Simulation summary

formula; symmetry; system; theory; result; experiment
LiScNiSi; F-43m; -1.2% biaxial strain in the (001) plane; HSE06; "density 4.467 g/cm³; mean distance to the nearest neighbour 2.558 Å; shortest distance from Si to its first shell of neighbours 2.558 Å; longest distance from Si to its first shell of neighbours 2.558 Å; strain normal to the (001) plane 0.928 %"; -
Mg5HgO6; P4/mmm; -; r²SCAN; "density 5.490 g/cm³; mean distance to the nearest neighbour 2.076 Å; lattice constant a 3.080 Å; lattice constant c 13.33 Å; mean distance from the Hg site to its 6 nearest neighbours 2.307 Å"; -
Ruddlesden–Popper NaLaTiO4; -; -; HSE06; "density 4.903 g/cm³; mean distance to the nearest neighbour 2.052 Å; lattice constant a 3.858 Å; lattice constant c 12.46 Å; mean distance from the Na site to its 4 nearest neighbours 2.217 Å"; a = 3.8 Å
TaNb2Mn3Co3Ga3; Imm2; -; PBEsol; "density 10.03 g/cm³; mean distance to the nearest neighbour 2.539 Å; lattice constant a 4.152 Å; lattice constant b 12.46 Å; lattice constant c 5.872 Å; mean distance from Ta to its 8 nearest neighbours 2.541 Å"; -